Calculated properties

Formula; Space group; Case; Functional; Remark; Result
ScZr4Al; Cmmm, no. 65; -; PET-MAD-S 1.6 (machine-learned potential); -; lowest Γ-point phonon frequency excluding acoustic modes (imaginary reported as negative) 82.95 cm^-1
SnSO; P2_12_12, no. 18; at the lattice parameters of PbSO; r2SCAN+rVV10; -; lowest Γ-point phonon frequency excluding acoustic modes (imaginary reported as negative) 50.44 cm^-1
La3SnN; Imm2; -; MACE-MPA-0 (machine-learned potential); -; lowest Γ-point phonon frequency excluding acoustic modes (imaginary reported as negative) 45.58 cm^-1
NbV3C4; Pmm2, no. 25; -; PET-OMat-S (machine-learned potential); -; lowest Γ-point phonon frequency excluding acoustic modes (imaginary reported as negative) 118.2 cm^-1
YCuNiB2C; I-4m2, no. 119; -; SevenNet-l3i5 (machine-learned potential); -; lowest Γ-point phonon frequency excluding acoustic modes (imaginary reported as negative) 101.6 cm^-1
Ti2InN; R-3m, no. 166; at the lattice parameters of Hf2InN; r2SCAN meta-GGA; -; lowest Γ-point phonon frequency excluding acoustic modes (imaginary reported as negative) 68.97 cm^-1
ScGaO3; Pcca; -; r2SCAN meta-GGA; -; "lowest Γ-point phonon frequency excluding acoustic modes (imaginary reported as negative) 91.20 cm^-1; average high-frequency dielectric constant 4.028; long-wavelength index of refraction (isotropic average) 2.007"
matlockite-type BaFCl; P4/nmm; -; vdW-DF-cx; -; lowest Γ-point phonon frequency excluding acoustic modes (imaginary reported as negative) 81.15 cm^-1
Mg3Cd2HgSe6; P3m1, no. 156; -; r2SCAN meta-GGA; -; "lowest Γ-point phonon frequency excluding acoustic modes (imaginary reported as negative) 20.48 cm^-1; orientation-averaged phonon thermal conductivity at room temperature 2.888 W/mK; lattice thermal conductivity perpendicular to the c axis at room temperature 3.740 W/mK; κl,avg (300 K, no isotope scattering) 3.006 W/mK"
ThSi2-type YSi2; I41/amd; +3% uniaxial strain along [100]; HSE06 hybrid DFT; -; lowest Γ-point phonon frequency excluding acoustic modes (imaginary reported as negative) 101.2 cm^-1
Fe3Al; Fm-3m; +1.2% biaxial strain in the (111) plane; PET-OMat-S (machine-learned potential); -; lowest Γ-point phonon frequency excluding acoustic modes (imaginary reported as negative) 188.3 cm^-1
Ni5Au; P4/mmm, no. 123; -; MACE-MPA-0 (machine-learned potential); -; lowest Γ-point phonon frequency excluding acoustic modes (imaginary reported as negative) 70.71 cm^-1
Ga2AlSb3; I-4m2; -; r2SCAN meta-GGA; -; "lowest Γ-point phonon frequency excluding acoustic modes (imaginary reported as negative) 54.67 cm^-1; orientation-averaged phonon thermal conductivity at room temperature 38.19 W/mK; lattice thermal conductivity perpendicular to the c axis at room temperature 40.30 W/mK; κl,avg (300 K, no isotope scattering) 39.01 W/mK"
ScZrW4; F-43m, no. 216; -; DFT (PBEsol); -; lowest Γ-point phonon frequency excluding acoustic modes (imaginary reported as negative) 130.5 cm^-1
PtNi3O6; R3, no. 146; biaxially strained by +2% in the (0001) plane; MACE-MPA-0 (machine-learned potential); -; lowest Γ-point phonon frequency excluding acoustic modes (imaginary reported as negative) 152.1 cm^-1
ZnSc2ZrN4; I-4, no. 82; -; PET-MAD-S 1.6 (machine-learned potential); -; lowest Γ-point phonon frequency excluding acoustic modes (imaginary reported as negative) 167.4 cm^-1
CaIr3B; Pm-3m, no. 221; -; r2SCAN meta-GGA; -; lowest Γ-point phonon frequency excluding acoustic modes (imaginary reported as negative) 64.23 cm^-1
full-Heusler VRu2Si; -; external pressure of 2.5 GPa; SevenNet-0 (machine-learned potential); not the ground state; lowest Γ-point phonon frequency excluding acoustic modes (imaginary reported as negative) 67.92 cm^-1
Ag5Si; P-62m; -; HSE06 hybrid DFT; -; lowest Γ-point phonon frequency excluding acoustic modes (imaginary reported as negative) 68.30 cm^-1
Ca3WO6; P21/c; +2.25% shear strain between [100] and [010]; r2SCAN meta-GGA; -; "lowest Γ-point phonon frequency excluding acoustic modes (imaginary reported as negative) 73.13 cm^-1; average high-frequency dielectric constant 4.045; long-wavelength index of refraction (isotropic average) 2.011"
NaLiAgBi; F-43m; on the lattice of NaLiAgSb; DFT (PBEsol); -; lowest Γ-point phonon frequency excluding acoustic modes (imaginary reported as negative) 97.90 cm^-1
SrCd2PbTeSe3; Pm, no. 6; -; HSE06 hybrid DFT; -; lowest Γ-point phonon frequency excluding acoustic modes (imaginary reported as negative) 32.39 cm^-1
RbTlS; P3m1; -; DFT (PBEsol); -; "lowest Γ-point phonon frequency excluding acoustic modes (imaginary reported as negative) 63.96 cm^-1; orientation-averaged phonon thermal conductivity at room temperature 1.135 W/mK; lattice thermal conductivity perpendicular to the c axis at room temperature 1.248 W/mK; c-axis phonon thermal conductivity κph at room temperature 0.908 W/mK; κl,avg (300 K, no isotope scattering) 1.137 W/mK"
SrHgSn; P6_3mc, no. 186; uniaxial strain ε = -1% along [0001]; PET-MAD-S 1.6 (machine-learned potential); -; lowest Γ-point phonon frequency excluding acoustic modes (imaginary reported as negative) 54.31 cm^-1